Relaxed structures from a DFT study of these cases:
- Nb in place of one Si atom in the top plane of the Si-terminated Mo3Si(110) surface
- Nb in place of one Si atom 3.2 Å below the Si-terminated Mo3Si(110) surface

They can include metastable forms, forms that only their symmetry keeps from distorting, and reference structures, such as a clean host or a free molecule. Many lattices were held, and may come from another functional. Learned potentials proposed many of the starting structures, and made any amorphous part.

A slab (36 Mo, 1 Nb and 15 Si atoms), relaxed in rev-vdW-DF2 with the first 16 atoms held:
52
Lattice="8.4742 0 0 -2.8247 7.9895 0 0 0 23.9" pbc="T T F"
Si 0 0 5.5
Si 4.237 0 5.5
Si -1.412 3.995 5.5
Si 2.825 3.995 5.5
Mo 6.356 1.498 6.365
Mo 0.706 2.497 6.365
Mo 0.706 5.493 6.365
Mo 3.531 6.491 6.365
Mo 2.119 0 7.23
Mo 3.531 1.997 7.23
Mo 4.943 3.995 7.23
Mo -2.119 5.992 7.23
Mo 7.768 0.499 8.095
Mo -0.706 3.495 8.095
Mo 2.119 4.494 8.095
Mo 2.119 7.49 8.095
Si 1.409 1.997 8.933
Si 5.65 1.997 8.937
Si 0 5.992 8.931
Si 4.236 5.995 8.933
Mo 3.51 0.514 9.827
Mo 3.551 3.481 9.831
Mo 6.335 4.509 9.827
Mo -2.1 7.477 9.839
Mo 6.348 0.007 10.673
Mo 7.759 2.003 10.673
Mo 0.705 3.995 10.661
Mo 2.118 5.994 10.661
Mo 2.11 1.501 11.553
Mo 4.96 2.485 11.558
Mo 4.938 5.5 11.553
Mo -0.696 6.485 11.552
Si 4.236 0 12.408
Si 8.464 0.007 12.408
Si -1.413 3.996 12.408
Si 2.822 3.997 12.39
Mo 6.414 1.457 13.349
Mo 0.617 2.545 13.271
Mo 0.803 5.425 13.271
Mo 3.455 6.559 13.271
Mo 3.511 2.007 14.084
Mo 4.928 4.01 14.085
Mo -2.114 5.983 14.108
Mo -0.696 7.988 14.108
Mo 7.889 0.415 15.097
Mo -0.813 3.553 15.068
Mo 2.235 4.411 15.066
Mo 2.029 7.572 15.068
Si 1.356 2.041 15.663
Si 0.078 5.937 15.653
Si 4.176 6.031 15.663
Nb 5.778 1.907 15.913

A slab (36 Mo, 1 Nb and 15 Si atoms), relaxed in rev-vdW-DF2 with the first 16 atoms held:
52
Lattice="8.4742 0 0 -2.8247 7.9895 0 0 0 23.9" pbc="T T F"
Si 0 0 5.5
Si 4.237 0 5.5
Si -1.412 3.995 5.5
Si 2.825 3.995 5.5
Mo 6.356 1.498 6.365
Mo 0.706 2.497 6.365
Mo 0.706 5.493 6.365
Mo 3.531 6.491 6.365
Mo 2.119 0 7.23
Mo 3.531 1.997 7.23
Mo 4.943 3.995 7.23
Mo -2.119 5.992 7.23
Mo 7.768 0.499 8.095
Mo -0.706 3.495 8.095
Mo 2.119 4.494 8.095
Mo 2.119 7.49 8.095
Si 1.411 2.001 8.935
Si 5.647 1.999 8.927
Si 0.019 5.979 8.931
Si 4.234 5.992 8.935
Mo 3.501 0.502 9.84
Mo 3.558 3.476 9.823
Mo 6.343 4.522 9.84
Mo -2.079 7.462 9.804
Mo 6.333 0.011 10.655
Mo 7.75 2.015 10.655
Mo 0.718 3.985 10.681
Mo 2.131 5.985 10.681
Mo 2.145 1.543 11.572
Mo 4.962 2.483 11.562
Mo 4.909 5.453 11.572
Mo -0.679 6.473 11.56
Si 4.228 0.004 12.435
Si 2.817 4.001 12.438
Si 7.055 4.001 12.434
Nb -2.814 7.982 12.494
Mo 6.4 1.467 13.342
Mo 0.641 2.609 13.308
Mo 0.772 5.446 13.319
Mo 3.403 6.516 13.308
Mo 3.513 2.013 14.145
Mo 4.922 4.007 14.145
Mo -2.096 5.963 14.215
Mo -0.671 7.978 14.215
Mo -0.799 3.537 15.119
Mo 2.049 7.564 15.119
Mo 7.792 0.483 15.208
Mo 2.177 4.453 15.163
Si 5.675 1.98 15.723
Si 1.334 2.054 15.695
Si 0.093 5.927 15.723
Si 4.159 6.048 15.695
